DFT results

hexagonal Li2O2 by r2SCAN => ε(0) 8.7
Y10AuP5S4 [#123] by r²SCAN, from the optical spectrum => conduction-electron plasma energy 3.33 eV
Cs2HgSnTe4 [#70] by DD-r²SCANH with spin-orbit coupling => calculated energy gap 1.60 eV
HgSn8 [Pmm2], (100) surface by r²SCAN+rVV10 (remark: may be polar) => surface energy per unit area 0.58 J/m²
ScRhO3 [R3c] by DD-RSH-CAM with spin-orbit coupling => calculated energy gap 3.56 eV
BaSrTh2V4O12 [#6] by r2SCAN => bulk modulus K 171 GPa
CsMgP7 [P212121] by r²SCAN+rVV10 => density 2.53 g/cm^3, energy relative to the most stable decomposition products 62 meV per atom, E_coh per atom 3.43 eV/atom
Cu2V2O7 [#14], gap: HSE06, wavelength: 193, period: 100, width: 27, height: 150 by r²SCAN+U with the gap of HSE06, with independent particles => index of refraction of the film at 193 nm 2.25, extinction coefficient k of the film at 193 nm 1.18
scheelite-type SrMoO4 [I41/a] by r²SCAN+U => density 4.69 g/cm^3, energy relative to the most stable decomposition products -251 meV per atom [observed: density = 4.662 g/cm³ (298 K)]
MgIn4P4Te [#44] by r²SCAN+rVV10 => bulk modulus K 62 GPa
Lu6HfO11 [#36] by PBE0 => calculated Eg (direct) 6.13 eV, density 8.37 g/cm^3, energy relative to the most stable decomposition products 54 meV per atom
Ca2MgSiF2 [#194] by r²SCAN, of the electrons alone, at long wavelengths => birefringence δ 0.613, optical refractive index 2.505
LiTiRhSi [#216], temperature: 300 by Boltzmann equation in PET-MAD, on a structure that the potential relaxed and DFT didn't => κC/(κP + κC) at 300 K (phonon BTE, ML potential) 2.00 %, Γ_4ph/Γ_total of heat-carrying modes (300 K, BTE, ML potential) 4.0 %, MLIP-BTE mean free path Λ50 at 50% thermal conductivity accumulation at 300 K 37.3 nm, MLIP lattice thermal conductivity in the a direction at 300 K from the phonon BTE 11.06 W m-1 K-1, b-axis lattice thermal conductivity at 300 K (machine-learned interatomic potential, phonon BTE) 11.06 W m-1 K-1, MLIP-based BTE lattice thermal conductivity along c at 300 K 11.06 W m-1 K-1
CuBe4N3 [#166] by r²SCAN+rVV10 => net magnetic moment μ 0.00 μB per atom
Sc2BiS [#166] by the bands' velocities (r²SCAN, with PBEsol's spin-orbit correction) => plasma frequency (r2SCAN, with any SOC correction) 3.36 eV
CsBaVSe4 [Pnma] by r2SCAN => density 4.38 g/cm^3, energy relative to the most stable decomposition products -59 meV per atom, E_coh per atom 4.00 eV/atom